* bare Mo(110) slab, Si atom (bonded to 2 Cl, and to 3 Mo of the surface) of intact adsorbed SiCl2, θ = 0.89 nm⁻²: r²SCAN on r²SCAN+rVV10 geometries (remark: at best metastable, as a reacted form is lower) net Bader charge of the silicon atom in the ground state 0.72 e, q_Bader(Si) with the core hole (hole charge included) 0.12 e, adsorbate's uptake of Bader electrons in response to core ionisation (overstates the charge transfer) 1.21
* hydrogen-covered germanium (111) surface, reaction Si(SiH3)4(g) + H* → Si(SiH3)3* + SiH4(g) (exchange with a surface group; the two bonds swap partners) at a surface Ge atom, 1.25 nm² supercell: rev-vdW-DF2//r²SCAN+rVV10 (remark: not checked against measurements) energy of the separated products relative to the separated reactants -0.57 eV
* elemental iron (space group Im-3m, No. 229), (100) cleavage through a layer of substitutional P on Fe sites, phosphorus sheet concentration 3.22/nm², equivalent to 1 in every 4 primitive planar cells, neutral supercell, split at an interlayer distance of 1.39 Å: PBEsol max. atomic magnetic moment (rigid opening displacement δ = 2.2 Å) 2.88 μ_B, maximum local magnetic moment at large rigid separation 2.89 μ_B
* aqueous oxidation of the Si-Ge bond in Si(OH)3-GeH3, a cluster model of SiGe, by peracetic acid with HF, 3 additional explicit water molecules, 1 M preassociated etchant, stepwise oxidation: ωB97M-V/C-PCM//B3LYP-D4 (remark: this method missed its lab check; ωB97M-V's barriers for Ge and SiGe are far above those from measured etch rates) ΔG‡(25 °C, largest rise from reactants or any earlier minimum) 89.2 kJ mol⁻¹, common logarithm of the transition-state theory (TST) rate per bond per second with 1 molar pre-associated etchant at 25 °C -2.8
* non-crystalline In–Ga–Zn oxide with [In]:[Ga]:[Zn] = 5:1:6, O atom (bonded to 2 In and 2 Zn; 3.55 Å from the defect) at interstitial H (charge -1; as a hydroxyl; nearest metals In at 2.7 Å, Zn at 2.7 Å, Ga at 2.8 Å, Zn at 2.8 Å and Zn at 3.3 Å): r2SCAN (remark: not checked against measurements; a learned potential made the glass; it may ionize in a larger cell; metals trap two of the electrons, and in HSE06 such forms are almost never as stable as charge +1; without the cell's charged background, about 0.2 eV higher per unit of positive charge; with the core hole its sign may differ) O 1s binding energy shift without final-state effects, relative to the O average in the defect-free film -0.52 eV, initial-state ΔBE(O 1s) vs. the same atom without the defect -0.51 eV
* α-cristobalite SiO2(101) with 4.9 single silanols per nm², band of the Si-O stretch of OH bonded to Si (one mode per cell) at the reacting site after the step O-H* + Ru(EtCp)(dmpd) → O-Ru(EtCp)* + Hdmpd (dmpd = 2,4-dimethylpentadienyl), 1.6 nm² cell: PBEsol (remark: not checked against measurements; the product may have lower forms) per-cell infrared absorption intensity for light polarized normal to the surface 44 km/mol
* monoclinic hafnium(IV) oxide (space group P21/c, No. 14), Ca–Cu complex (Ca_Hf–Cu_i), charge +2, spin 1/2, about C1 symmetry, nucleus: Cu with 4 O at 1.80 to 1.83 Å, 1 Ca at 2.56 Å and 1 Hf at 2.60 Å, part of the defect, 3.86 Å from the atom with the most spin: DD-PBE0 on HSE06 geometries Voronoi atomic spin population ρ -0.001 electrons
* atomic H on mixed-terminated (Al/Sc) Al3Sc(111) pre-dosed with 10.3 H per nm², supercell area of 2.03 nm²: rev-vdW-DF2 d_min(H–Al), adsorbate H to surface Al 1.72 Å, d_min(H–Sc), adsorbate H to surface Sc 2.08 Å
* theta-Al2O3 (space group C2/m), Hf on Al's site next to a vacancy of Al, charge -1, spin 1/2, on the Al site with 4 O at a mean 1.77 Å and the Al site with 6 O at a mean 1.93 Å, about Cs symmetry: DD-PBE0 on HSE06 geometries N↑ − N↓ summed over all Al atoms -0.01 electrons, N↑ − N↓ summed over all Hf atoms 0.00 electrons, N↑ − N↓ summed over all O atoms 1.01 electrons
* non-crystalline In–Ga–Zn oxide with [In]:[Ga]:[Zn] = 1:1:4, O atom (bonded to 1 In, 1 Ga and 3 Zn; to 1 In, 1 Ga and 2 Zn without the defect; 3.49 Å from the defect) at interstitial H (charge +1; as a hydroxyl; nearest metals Zn at 2.4 Å, Zn at 2.4 Å, Zn at 2.5 Å, Zn at 2.7 Å and In at 2.7 Å): LAK on r²SCAN geometries (remark: such values missed their lab check; a learned potential made the glass) ¹⁷O NMR quadrupolar coupling parameter C_Q 1.49 MHz
* SiO2-covered Si3N4, Si atom (bonded to 4 O at 1.62 to 1.64 Å; 2.8 Å from the defect's centre; 3.7 Å into the amorphous SiO2 from the other interface) at an O vacancy (charge +2; 5.1 Å into the amorphous SiO2 from the interface) in a stack: HSE06 (remark: one small model of the interface) q_Si (IAO, ground state) 1.84 e
* Ca-doped, O-deficient tetragonal HfO2 (P42/nmc) with Ca on 6.25% of cation sites and compensating vacancies on 3.12% of O sites, in-plane lattice fixed to the polar phase's (001) plane at -2% biaxial strain, most stable orientation of this phase, one Hf30Ca2O62 special quasirandom structure: HSE06 on r²SCAN+rVV10 geometries (remark: the same calculation in r2SCAN+rVV10 missed its lab check; the tetragonal cell is distorted, and is tetragonal only on average) relative energy with respect to the ferroelectric Pca2_1 film -10.7 meV per formula unit
* Si–C cleavage reaction of SiF3-CH2Si(OH)3 (a cluster modeling SiC or SiCO) with HF in water, 3 extra explicit H2O, [etchant] = 1 M, associative pathway: r²SCAN-D4/SMD//B3LYP-D4 (remark: this method missed its lab check) complexation free energy at 25 °C (reactant complex minus separated reactants) 14.9 kJ mol⁻¹, ΔG‡(TS1) vs. separated reactants (Si–F formation + H transfer, 25 °C) 27.2 kJ mol⁻¹, ΔG of the adduct intermediate with respect to the separate reactants at 25 °C 8.3 kJ mol⁻¹, ΔG‡_TS2 vs. infinitely separated reactants, Si-O formation, Si-C scission and H transfer, 25 °C 118.0 kJ mol⁻¹, G_rel of the product complex (25 °C, reference: infinitely separated reactants) -86.0 kJ mol⁻¹
* fourth transition state in the aqueous cleavage of the Si-N bond of SiF2-NH in the ring SiF2NH(SiH2NH)2 (a cluster model of silicon nitride) by water (helped by H3PO4), 3 further explicit waters, etchant at 1 mol/L, associative path; at this point: 2 H transfers: ωB97M-V/SMD//B3LYP-D4 Wiberg bond index of the Si–N bond to the leaving group 0.64, IAO atomic charge at the Si centre 1.84 e, leaving-nitrogen IAO charge -1.18 e
* reduction of neutral [WOF(OH)2(H2O)2] to the monoanion [WF(OH)4(H2O)]⁻ in water: PBE0-D3(BJ)/SMD//B3LYP-D4 with no outer waters and a literature proton hydration energy (remark: the same calculation in ωB97M-V/SMD missed its lab check; the method's mean absolute error on like measurements is 0.38 V) standard half-cell reduction potential versus SHE -1.38 V
* interstitial H in amorphous In-Zn oxide (In:Zn = 2:1), 168-atom sample no. 3: DD-PBE0 + transition-state theory with r²SCAN prefactors (remark: a learned potential made the glass; the activation energy is too high, to judge by measurements) log10 of the diffusion prefactor in cm²/s (charge +1, 100 to 400 °C) -1.7
* cobalt disilicide (space group Fm-3m, No. 225), Sb diffusion by exchange with a vacancy, Si-site substitutional–vacancy pair, vacancy also on the Si site: optB86b-vdW on r²SCAN geometries (remark: the same calculation in r2SCAN missed its lab check; an upper bound) diffusion activation energy at constant vacancy concentration 1.23 eV
* a free-standing (101) film of 6 cation layers cut from rutile (P42/mnm) TiO2, 2×1 cell, with 1 × (3 O replaced by 2 N) on each face per 50 Å² cell: r²SCAN on r²SCAN+rVV10 geometries (remark: not checked against measurements) surface energy γ (mean of both faces, relative to the crystal and free NH3 and H2O at 0 K) 2.27 J m-2, reaction energy ΔE of the bare slab with NH3, giving off H2O, per 3 O removed and 2 N incorporated (ΔE < 0 favourable) 3.230 eV, abs(E_vac(top face) − E_vac(bottom face)) 0.00 eV
* H3PO4 attack on a Ge(OH)3-OGe(OH)3 cluster representing GeO2 with Ge–O bond rupture in aqueous medium, 2 extra explicit H2O, [etchant] = 1 M, associative pathway: ωB97M-V/SMD//B3LYP-D4 (remark: this method missed its lab check) complexation free energy at 25 °C (reactant complex minus separated reactants) 2.4 kJ mol⁻¹, Gibbs energy of activation Δ‡G for TS1 measured from the isolated reactants (formation of the Ge-O bond, 25 °C) 22.1 kJ mol⁻¹, Gibbs free energy of the first intermediate (adduct) relative to the separated reactants at 25 °C 15.3 kJ mol⁻¹, G_rel of the 2nd TS (H transfer, 25 °C, reference: reactants at infinite separation) 35.0 kJ mol⁻¹, Gibbs free energy of the second intermediate (adduct) relative to the separated reactants at 25 °C 20.6 kJ mol⁻¹, ΔG(TS3, Ge–O cleavage) vs. separated reactants at 25 °C 24.4 kJ mol⁻¹
* 4H-carborundum, Si–Ti complex (Si_C–Ti_Si), lowest formation energy configuration for each q: HSE06 (remark: not checked against measurements) lowest diagonal component of the elastic dipole tensor in its principal axes, for charge state +1 and a Fermi level at the valence band edge (positive if it swells the crystal) 5.3 eV, P2 (principal elastic dipole components ordered P1 ≤ P2 ≤ P3, positive = expansive), q = +1, EF = E_VBM 36.1 eV, largest principal value of the elastic dipole tensor in charge state +1 with the Fermi level at the VBM (positive for lattice expansion) 36.1 eV
* one Pt adatom on strained Ir(111) (εxx = εyy = +3%): transition-state theory on RPBE with r²SCAN+rVV10's prefactor (remark: not checked against measurements) jump rate per path along the easiest diffusion direction at 25 °C 4e+07 s⁻¹, jump rate per path along the easiest diffusion direction at 100 °C 3.6e+08 s⁻¹, jump rate per path along the easiest diffusion direction at 250 °C 4.5e+09 s⁻¹, jump rate per path along the easiest diffusion direction at 400 °C 1.8e+10 s⁻¹
* beta-Si3N4 (space group P63/m), Cd on Si's site, charge 0, spin 1, about Cs symmetry, nucleus: Si with 4 N at 1.71 to 1.73 Å, 1.73 Å from the atom with the most spin, mean of 3 alike: DD-PBE0 on HSE06 geometries (remark: the isotropic part lacks core polarization) ²⁹Si Fermi contact term 13.7 MHz, axial component b of the ²⁹Si hyperfine tensor (A∥ = a + 2b) 0.19 MHz
* reaction Ru(CH3)Cp(CO)2* + H* → RuCp(CO)2* + CH4* on Ru(0001) precovered with 10.1 H per nm², supercell area of 1.59 nm²: harmonic transition-state theory on r²SCAN+rVV10//rev-vdW-DF2 (remark: the same calculation in rev-vdW-DF2 missed its lab check on clean surfaces' barriers; the search may have missed a lower arrangement of the layer; may be too fast, as any rise to the separated fragments isn't counted) common logarithm of the rate constant of the forward reaction in s⁻¹ per site, at 200 °C and unit coverages 0.9, common logarithm of the rate constant of the forward reaction in s⁻¹ per site, at 300 °C and unit coverages 3.2, common logarithm of the rate constant of the forward reaction in s⁻¹ per site, at 400 °C and unit coverages 4.9
* zinc-blende gallium monophosphide, vanadium interstitial defect, ground-state configuration along the migration path: r2SCAN (remark: not checked against measurements) diagonal component of the isotropic elastic dipole tensor, P11 = P22 = P33 (charge state 0, positive for lattice expansion) 4.7 eV
* Hf_Ti-doped cubic SrTiO3 (Pm-3m) at 6.25% Ti-site occupancy (1.0×10^21 cm^-3), neutral dopants in a periodic supercell, undoped r2SCAN lattice parameters, without SOC: LAK on r²SCAN geometries (remark: not checked against measurements; forms that distort the whole host were lower) computed energy gap between the highest occupied and lowest unoccupied bands of the doped cell on the k-point mesh 2.557 eV
* hydroxylated m-ZrO2(-111) slab with 4.5 bridge-bonded OH per nm² of surface, surface Zr atom (bonded to 6 O; 1.8 Å below the adsorbate-free surface's top heavy atom) beside intact adsorbed Ta(NMe2)5, θ = 0.75 nm⁻²: r²SCAN on r²SCAN+rVV10 geometries (remark: at best metastable, as a reacted form is lower; a bond of the surface opens; less sure, as electrons probably drifted into a level that the hole pulls down) q_Bader(Zr) with the core hole (hole charge included) 2.57 e
* bare Cu(100) slab, Si atom (bonded to 2 N and 2 C) of intact adsorbed SiMe2(NMe2)2, θ = 0.99 nm⁻²: r²SCAN ΔSCF on r²SCAN+rVV10 geometries (remark: not checked against measurements; the hole is probably overscreened in this small cell) core-level Si 2p3/2 binding-energy shift (relative to Si bonded to 2 N and 2 C in gaseous SiMe2(NMe2)2, after adding the adsorbate-free surface's work function) 0.66 eV, final-state (screening) part of the Si 2p3/2 shift (relative to Si bonded to 2 N and 2 C in gaseous SiMe2(NMe2)2, after adding the adsorbate-free surface's work function) -1.72 eV
* In-Ga-O in the amorphous phase (In:Ga at. ratio 2:1), O atom (bonded to 2 In and 1 Ga; 3.76 Å from the defect) at interstitial H (charge -1; as H on metal; nearest metals In at 1.8 Å, In at 1.8 Å, Ga at 3.0 Å, Ga at 3.1 Å and In at 3.3 Å): LAK on r²SCAN geometries (remark: such values missed their lab check; a learned potential made the glass; usually not the lowest form at this charge) ¹⁷O NMR quadrupolar coupling parameter C_Q 2.86 MHz
* non-polar orthorhombic (Pbcn) Hf0.75Zr0.25O2 with Ge on 3.12% of the cation sites, stress-free, one quasi-random Hf23Zr8GeO64 cell: r2SCAN (remark: not checked against measurements) relative energy (polar Pca2_1 phase = 0) 18.0 meV per formula unit
* Pd on Ta's site in amorphous Ta50C25N25, mean over sites: PBEsol on r²SCAN geometries (remark: not checked against measurements; a learned potential made the glass) substitution energy with bulk Pd and bulk Ta as reference states 1.69 eV
* SiH2(NHtBu)2 adsorbed on bare β-Ga2O3(010), non-dissociative adsorption, θ = 0.49 nm⁻²: RPBE-D3//r²SCAN+rVV10 (remark: not checked against measurements; the surface is metastable, as it has a lower form; at best metastable, as a reacted form is lower in r2SCAN+rVV10; a bond of the surface opens) ΔE_ads (negative means binding) -2.99 eV
* gas-phase dissociative ionization e⁻ + GeCl(NMe2) → GeCl + NMe2⁺ (rearranged) + 2 e⁻: PBE0-D3(BJ)//ωB97X-D3(BJ) (remark: not checked against measurements) thermodynamic threshold energy at 0 K 9.11 eV